When the aqueous conversion of [TaOF3(OH)(H2O)]⁻ (distorted octahedral, singlet) to [TaF3(OH)3]⁻ (octahedral, singlet) (balanced by liquid water) is calculated with LC-ωPBE-D3(BJ)/SMD//B3LYP-D4 with no outer waters (remark: not checked against measurements), the standard Gibbs free energy change at 25 °C is -6.7 kJ/mol.
We ran LC-ωPBE-D3(BJ)/SMD//B3LYP-D4 with no outer waters on the aqueous conversion of [Cu(C4H5NO4)(H2O)]⁻ (T-shaped, singlet, ligand bound by 1 amine N and 1 carboxyl O) to [Cu(C4H6NO4)(OH)]⁻ (linear, singlet, ligand bound by 1 amine N, protonated at carboxyl O) (balanced by liquid water; ligand, in any protonation state: L-aspartate) (remark: not checked against measurements) and found that its standard Gibbs free energy change at 25 °C is 5.9 kJ/mol.